Within evGW0@r2SCAN, C10H6Cl2N2S2 in P-1 is found to have a calculated energy band gap of 4.65 eV.

Within BEEF-vdW, Co$_7$Sn in Fm$\bar{3}$m, #225 is found to have a calculated energy band gap of 0.00 eV.

SrMg4O5 in C2/m (+4.5% biaxial strain in the (001) plane) was studied in HSE06, where its calculated energy band gap equals 4.98 eV.

CH$_8$N$_4$O$_4$Te in P$\bar{1}$, #2 was studied in rVV10, where its calculated energy band gap equals 2.39 eV.

ordered RhAl$_{1.5}$In$_{1.5}$ in Pmc2$_1$, #26 (at p = 6 GPa) was studied in r2SCAN, where its calculated energy band gap equals 0.00 eV.

Within HSE06, Zr$_4$FeAl$_2$O in P$\bar{3}$m1, #164 is found to have a calculated energy band gap of 0.00 eV.

Within HSE06, BaYCu$_2$Sn$_2$ in P$\bar{3}$m1, #164 is found to have a calculated energy band gap of 0.00 eV.

Within SCAN, CrMoO3 in R-3c is found to have a calculated energy band gap of 0.00 eV.

ordered Ba$_{0.5}$Sr$_{0.5}$SnSe$_2$ in P2/m, #10 was studied in HSE06, where its calculated energy band gap equals 1.61 eV.

NbMoN$_2$ in P$\bar{6}$m2, #187 was studied in GW (G₀W₀@PBEsol), where its calculated energy band gap equals 0.00 eV.

TaNb$_2$MoW$_{12}$ in Fmmm, #69 was studied in HSE06, where its calculated energy band gap equals 0.00 eV.

LiIrNiGa in F$\bar{4}$3m, #216 was studied in HSE06, where its calculated energy band gap equals 0.00 eV.